Nb₂Pd (100) in #69, 3.6 Å film | GGA-PBEsol | work function Φ 4.08 eV
ZrNiGe in P63mc, (10-10) surface, 14.1 Å film | r²SCAN | work function Φ 4.80 eV
WCr (001) in #129, 12.0 Å film | HSE12s | work function Φ 4.25 eV
Ti₂NbSb, (110) film, about 10 Å thick (on the ordered crystal's own axes), with As for the outermost Sb | HSE | work function Φ 4.12 eV
CoPd in R-3m, (0001) surface, 8.4 Å film | HSE (remark: doubtful: the run may have ended in a false, metastable or unconverged electronic or spin state) | work function Φ 4.65 eV
WMo2O8 in P-3m1, sheet, 1 layer | rev-vdW-DF2 | work function Φ 6.06 eV
MgAgSn (110) in #216, 4.6 Å film | r²SCAN+SOC | work function Φ 4.22 eV
Ti3In, (10-10) film, about 10 Å thick, with Al for the outermost In | r²SCAN (remark: doubtful) | work function Φ 4.29 eV
CoTi₂S₄ (010) in #12, 6.6 Å film | r²SCAN | work function Φ 4.85 eV
Sc₂ZrO (100) in #65, 7.2 Å film | r²SCAN+D3(BJ)-ATM | work function Φ 3.66 eV
Ti2In in P63/mmc, (11-20) surface, 9.4 Å film | HSE | work function Φ 4.48 eV
AgCu₉ (100) in #65, 7.3 Å film | r²SCAN | work function Φ 4.49 eV
Sc₂In₃GaN₆ (100) in #12, 9.6 Å film | r²SCAN+SOC (remark: doubtful) | work function Φ 4.17 eV
Sn₃Ge₄C (112̄0) in #156, 10.1 Å film | r²SCAN+rVV10 | work function Φ 4.72 eV
YTi₂Ir₂ (100) in #139, 6.3 Å film | r²SCAN | work function Φ 3.91 eV
WTiO4 in I41md, (110) surface, 7.1 Å film | r²SCAN (remark: doubtful) | work function Φ 4.62 eV
RhGa₄ (001) in #114, 13.0 Å film | HSE | work function Φ 4.52 eV
Ta2NbP, (010) film, about 14 Å thick (on the ordered crystal's own axes) | r²SCAN | work function Φ 4.44 eV
WNi3Zn2 in P4/mmm, (101) surface, 7.7 Å film | HSE | work function Φ 4.39 eV
Zr₁₂PS₁₉Te₄, sheet | HSE | work function Φ 6.28 eV
Cu₂In₂Sb (110) in #12, 10.5 Å film | DFT-LDA | work function Φ 4.56 eV
CoAl₃ (0001) in #194, 15.0 Å film | r²SCAN | work function Φ 3.65 eV
MoCo₅ (101̄0) in #189, 11.3 Å film | HSEsol | work function Φ 4.67 eV
Ag2AsS3 in Imm2, (010) surface, 11.4 Å film | GGA-PBEsol | work function Φ 5.46 eV